Computed values

W$_{2}$PtPd$_{3}$, (110)-oriented slab, thickness t ≈ 9 Å (ordered-cell indices), Ag substitution at the outermost Pd sites | rev-vdW-DF2 | DOS near E$_{F}$ (about ±0.2 eV) 0.598 states/eV per atom
CuSiP$_{2}$ (I$\bar{4}$2d) | DFT-PBEsol | theoretical band gap 0.0 eV
Rb$_{2}$CoI$_{4}$ (P2$_{1}$/m), neutral Rb vacancy (11-fold site), 28-atom supercell | DFT-HSE06 (remark: doubtful: the run may have ended in a false, metastable or unconverged electronic or spin state) | theoretical largest E$_{g}$ near the Fermi energy 2.741 eV | total spin magnetic moment of the cell 12.99 μ_B | maximum site-projected spin moment 2.599 μ_B
CaYAu$_{2}$Ga$_{4}$ (Amm2) | DFT-PBEsol | DOS near E$_{F}$ (about ±0.4 eV) 0.277 states/eV per atom
TaMoN (P4/nmm) | vdW-DF | DOS near E$_{F}$ (about ±0.4 eV) 0.291 states/eV per atom
(001)-oriented VCr$_{2}$ surface (I4/mmm), 17.2 Å thick film | DFT-r2SCAN (remark: doubtful) | net spin moment 0.4 Bohr magnetons per atom
MgVO$_{3}$ (Cmcm), substitutional Se on the O site (2-fold site), site fraction 1/18 | DFT (LDA) | total spin magnetic moment of the cell 6 μ_B | maximum site-projected spin moment 1.212 μ_B
PbCd$_{3}$S$_{4}$ (Cm) | DFT-r2SCAN | incompressibility 37 GPa
K2HF (P4/mmm), Cs substituting for K (next to 4 F and 2 H), 1 in 16 | mBEEF (remark: doubtful: it includes the strain energy of another functional's geometry) | substitution energy E$_{sub}$ 0.3 eV
FePtPdCu (I$\bar{4}$m2), substitutional Pb on the Pd site, site fraction 1/8 | DFT-PBEsol | substitution energy E$_{sub}$ 1.6 eV
MnIr2Ni6 (P-1), (100) surface, 8.6 Å film | DFT-HSE06 (remark: not the ground state; doubtful: it includes the strain energy of another functional's geometry) | surface energy per unit area 2.3 J/m^2
ordered TiMnCoGa$_{0.5}$Al$_{0.5}$ (P$\bar{4}$m2), neutral Co antisite on the Ti site (site 2 of 2), 32-atom supercell | DFT-PBEsol | DOS near E$_{F}$ (about ±0.4 eV) 1.013 states/eV per atom | spin polarisation of the electronic states near the Fermi level -46.71 % | total spin magnetic moment of the cell 6.834 μ_B | maximum site-projected spin moment 1.136 μ_B
(11$\bar{2}$0)-oriented KCuTe surface (P6$_{3}$/mmc), 6.6 Å thick film | DFT-HSE06 | conduction band minimum below the vacuum level 2.3 eV
CaBiBS$_{4}$ (P$\bar{1}$), neutral interstitial Ca, 28-atom supercell | HISS+SOC | theoretical largest E$_{g}$ near the Fermi energy 1.882 eV | theoretical ε(lowest unoccupied) − ε(highest occupied) 1.882 eV
(100)-oriented ordered Cd$_{0.5}$Hg$_{0.5}$S$_{0.5}$Se$_{0.5}$ surface (Pmn2$_{1}$), 6.3 Å thick film | HISS | theoretical band gap 2.7 eV
(110)-oriented CsLiPbSe$_{2}$ surface (C2/m), 8.6 Å thick film | PBEsol+D3 | conduction band minimum below the vacuum level 2.0 eV